{"formula": "Au2 Ca1 Ga1", "sg": "R3̄m", "xc": "r²SCAN", "daylight through a 10 nm film [%]": 53, "width of hyperbolic range [eV]": 0.00, "mean interband ε2 from 800 to 2500 nm": 18}
{"formula": "La6 N1 O5", "sg": "C2/m", "xc": "r²SCAN", "daylight through a 10 nm film [%]": 82, "width of hyperbolic range [eV]": 0.00, "mean interband ε2 from 800 to 2500 nm": 1.1}
{"formula": "Na2 Rb1 Te2", "sg": "P2₁/m", "xc": "r2SCAN+rVV10", "daylight through a 10 nm film [%]": 91, "width of hyperbolic range [eV]": 1.15, "mean interband ε2 from 800 to 2500 nm": 0.08}
{"formula": "La3 N4 P2 Ta2", "sg": "I4/mmm", "xc": "r²SCAN", "daylight through a 10 nm film [%]": 33, "width of hyperbolic range [eV]": 0.41, "mean interband ε2 from 800 to 2500 nm": 2.1}
{"formula": "Au4 Ca3 La3", "sg": "Amm2", "xc": "r²SCAN", "daylight through a 10 nm film [%]": 41, "width of hyperbolic range [eV]": 0.00, "mean interband ε2 from 800 to 2500 nm": 43}
{"formula": "Ag2 Au3 Sr1", "sg": "P6/mmm", "xc": "r²SCAN", "daylight through a 10 nm film [%]": 51, "width of hyperbolic range [eV]": 0.00, "mean interband ε2 from 800 to 2500 nm": 20}
{"formula": "Ag1 O3 Ra2", "sg": "Immm", "xc": "r²SCAN", "daylight through a 10 nm film [%]": 79, "width of hyperbolic range [eV]": 1.59, "mean interband ε2 from 800 to 2500 nm": 0.02}
{"formula": "Ca4 In1 O5", "sg": "I4/m", "xc": "r²SCAN", "daylight through a 10 nm film [%]": 97, "width of hyperbolic range [eV]": 1.49, "mean interband ε2 from 800 to 2500 nm": 0.00}
{"formula": "Y2ZrNbN4", "sg": "P2/m", "xc": "r²SCAN", "daylight through a 10 nm film [%]": 64, "width of hyperbolic range [eV]": 0.00, "mean interband ε2 from 800 to 2500 nm": 22}
{"formula": "fcc Rb", "xc": "r²SCAN", "daylight through a 10 nm film [%]": 94, "mean interband ε2 from 800 to 2500 nm": 0.17}
{"formula": "Cu1 Ni5", "sg": "Cmmm", "xc": "r²SCAN", "daylight through a 10 nm film [%]": 22, "width of hyperbolic range [eV]": 0.00, "mean interband ε2 from 800 to 2500 nm": 44}
{"formula": "C6 Cs1", "sg": "P6₃/mmc", "xc": "r²SCAN", "daylight through a 10 nm film [%]": 94, "width of hyperbolic range [eV]": 0.86, "mean interband ε2 from 800 to 2500 nm": 1.3}
{"formula": "Bi1 Ge2 O8 Zr1", "sg": "I4̄m2", "xc": "r²SCAN", "daylight through a 10 nm film [%]": 80, "width of hyperbolic range [eV]": 0.94, "mean interband ε2 from 800 to 2500 nm": 0.01}
{"formula": "Ag4 Bi1 Sr1", "sg": "F4̄3m", "xc": "r²SCAN", "daylight through a 10 nm film [%]": 19, "mean interband ε2 from 800 to 2500 nm": 19}
{"formula": "Ba2LaAg2TaO8", "sg": "P4/mmm", "xc": "r²SCAN", "daylight through a 10 nm film [%]": 90, "width of hyperbolic range [eV]": 0.83, "mean interband ε2 from 800 to 2500 nm": 0.36}
{"formula": "Ca2 Mg1 Sn1", "sg": "P4/mmm", "xc": "r²SCAN", "daylight through a 10 nm film [%]": 26, "width of hyperbolic range [eV]": 0.40, "mean interband ε2 from 800 to 2500 nm": 24}
{"formula": "Ca2 Pd1 Si1", "sg": "R3m", "xc": "r2SCAN+rVV10", "daylight through a 10 nm film [%]": 61, "width of hyperbolic range [eV]": 0.00, "mean interband ε2 from 800 to 2500 nm": 28}
{"formula": "N1 O1 Sc2", "sg": "C2/c", "xc": "r²SCAN", "daylight through a 10 nm film [%]": 87, "width of hyperbolic range [eV]": 0.00, "mean interband ε2 from 800 to 2500 nm": 7.5}
{"formula": "Ba1 Bi2 Ca2 O7", "sg": "I4/mmm", "xc": "r²SCAN", "daylight through a 10 nm film [%]": 88, "width of hyperbolic range [eV]": 0.54, "mean interband ε2 from 800 to 2500 nm": 3.1}
{"formula": "Eu2 F8 U1", "sg": "I4/mmm", "xc": "r2SCAN+U", "daylight through a 10 nm film [%]": 98, "width of hyperbolic range [eV]": 0.00, "mean interband ε2 from 800 to 2500 nm": 0.04}
{"formula": "Ag2 Cl5 Mg1", "sg": "C2/m", "xc": "r2SCAN+rVV10", "daylight through a 10 nm film [%]": 84, "width of hyperbolic range [eV]": 1.49, "mean interband ε2 from 800 to 2500 nm": 0.72}
{"formula": "Cs3In2Cl7", "sg": "I4/mmm", "xc": "r2SCAN+rVV10", "daylight through a 10 nm film [%]": 99, "width of hyperbolic range [eV]": 0.35, "mean interband ε2 from 800 to 2500 nm": 2.1}
{"formula": "La2PBr2", "sg": "P-3m1", "xc": "r2SCAN+rVV10", "daylight through a 10 nm film [%]": 80, "width of hyperbolic range [eV]": 1.03, "mean interband ε2 from 800 to 2500 nm": 0.46}
{"formula": "Li2PdBr5", "sg": "Cmcm", "xc": "r2SCAN+rVV10", "daylight through a 10 nm film [%]": 62, "width of hyperbolic range [eV]": 1.41, "mean interband ε2 from 800 to 2500 nm": 1.4}